r2SCAN gives Ba2PuO6 in C2/m a calculated band gap of 0.06 eV. r2SCAN predicts that V₂CrPd₉ in No. 123 has a net magnetic moment of 0.00 μB per atom. r2SCAN predicts that Sc₃MgZr₂ in No. 123 has a states at the Fermi level of 1.11 per eV per atom. HSE06 predicts that BaCuP in No. 187 has a calculated least direct gap of 1.25 eV and a calculated band gap with spin-orbit coupling of 0.54 eV. r2SCAN predicts that Ba₂Pt₆GaB in No. 166 has an absorption of a small sphere in water (400 to 700 nm) of 17 μm²/μm³ and an absorption of a small sphere in water (700 to 1350 nm) of 4.1 μm²/μm³. r2SCAN+U predicts that CaLaMnRuO6 in Pc has a field gradient Vzz (Ca) of -2.18 ×10²¹ V/m², a field gradient's asymmetry (Ca) of 0.16, a quadrupole coupling size (Ca) of 2.15 MHz, a highest NQR line (Ca) of 0.460 MHz, a field gradient Vzz (La) of -11.1 ×10²¹ V/m² and a field gradient's asymmetry (La) of 0.35. r2SCAN predicts that Y₃Mg₂Pd₂ in No. 65 has a volume of 24.4 Å³ per atom. r2SCAN+rVV10 predicts that Sr₄SnAt₄ in No. 12 has a nearest neighbours (Sr–Sn) of 3.17 Å and a nearest neighbours (Sr–At) of 3.45 Å. r2SCAN predicts that CaAgBiF₆ in No. 102 has a calculated band gap of 3.74 eV. r2SCAN+rVV10 gives the Mössbauer hyperfine parameters of 121Sb in Ba₂FeSbS₅ in No. 62 an isomer shift against InSb (Sb) of -5.47 mm/s, a quadrupole coupling (Sb) of 9.42 mm/s and a field gradient Vzz (Sb) of -21.5 ×10²¹ V/m². r2SCAN gives Co₃Zn₂₂ in No. 12 an electrons per atom (filled shells, Co 3d) of 8.3, a band centre from the Fermi level (filled shells, Co 3d) of -1.46 eV, an electrons per atom (filled shells, Zn 3d) of 10 and a band centre from the Fermi level (filled shells, Zn 3d) of -7.73 eV. r2SCAN gives HfZrTiPd4As4 in Pm a nearest neighbours (Pd–As) of 2.43 Å, a nearest neighbours (Zr–As) of 2.66 Å, a nearest neighbours (Ti–As) of 2.67 Å and a nearest neighbours (Hf–As) of 2.73 Å. r2SCAN predicts that LaMgCu₂Ga₂ in No. 164 has a width of hyperbolic range of 0.00 eV and a mean interband ε2 from 800 to 2500 nm of 33. r2SCAN gives MgIn₈Sn₂ in No. 12 a states at Fermi level with spin-orbit coupling of 0.37 per eV per atom. r2SCAN gives Sr₂PdP₃ in No. 14 a mean Bader charge (Sr) of 1.44 e, a mean Bader charge (Pd) of -0.57 e and a mean Bader charge (P) of -0.77 e. r2SCAN+U predicts that ZnCo₂F₆ in No. 162 has a mean Bader charge (Zn) of 1.55 e, a mean Bader charge (Co) of 1.54 e and a mean Bader charge (F) of -0.77 e. r2SCAN+rVV10 shifted to the HSE06 gap gives Sn₂TeSe in No. 26 a calculated onset above band gap of 0.34 eV, an onset of direct absorption at 10 per μm of 1.52 eV, a direct absorption at 589 nm of 47 per μm and an efficiency of an ideal solar cell 0.5 μm thick by direct absorption of 20.1 %. r2SCAN+U predicts that Mg14MnFeO16 in Pmmm has an electrons per atom (filled shells, Mn 3d) of 5.2, a band centre from the valence band top (filled shells, Mn 3d) of -2.86 eV, an electrons per atom (filled shells, Fe 3d) of 6.2, a band centre from the valence band top (filled shells, Fe 3d) of -3.33 eV, an electrons per atom (filled shells, O 2p) of 5.5 and a band centre from the valence band top (filled shells, O 2p) of -4.16 eV. r2SCAN+rVV10 gives C6H5ClN2O in P21/c a mean Bader basin volume (C) of 8.8 Å³, a mean Bader basin volume (H) of 5.2 Å³, a mean Bader basin volume (O) of 18.4 Å³, a mean Bader basin volume (N) of 15.4 Å³ and a mean Bader basin volume (Cl) of 28.7 Å³. r2SCAN gives GaHf₄S₈ in No. 166 a volume of 24.4 Å³ per atom. r2SCAN+rVV10 predicts that Sr₃InO in No. 15 has a nearest neighbours (Sr–O) of 2.38 Å and a nearest neighbours (Sr–In) of 3.43 Å. r2SCAN predicts that Ti₂CuSn in No. 123 has a resistivity times mean free path along worst axis of 56.0 ×10⁻¹⁶ Ω m². r2SCAN predicts that K2TlCu3F12 in C2/m has a formation energy of -2.14 eV per atom. r2SCAN predicts that Ca₁₁Si₉As₁₆ in No. 1 has an electron density of states mass of 1.4 m_e, an effective density of conduction states at 300 K of 4.2e+19 per cm³, a distance to the next conduction band of 0.02 eV, a hole mass of 3.6 m_e, a hole density of states mass of 4.7 m_e and an effective density of valence states at 300 K of 2.6e+20 per cm³.